DFT results

CF3 adsorbed on bare Rh(111) (coverage 1.01 per nm², intact) was studied in rev-vdW-DF2, where its min. d(C–Rh), adsorbate C to surface Rh equals 2.03 angstrom.